DFT results

According to PBEsol ΔSCF on r2SCAN+rVV10 geometries, a Ga atom (in C2H6Ga; bonded to 2 C, and to 2 O of the surface) of reacted GaMe3 (split into C2H6Ga (on O) and CH3 (on Ga)) on OH-terminated amorphous InGaZnO$_4$ (6.9 OH nm⁻²) (surface coverage 0.86 nm⁻²) (remark: its lab check passed, but had no case like this; one small patch, and a learned potential made the glass; the surface is metastable, as it has a lower form; its calibration, in a metal, may not carry over; other products may be lower) has a binding energy E$_b$ of the gallium 2p3/2 level with respect to the vacuum level of the surface without adsorbates (calibrated to one measured line) of 1121.63 eV.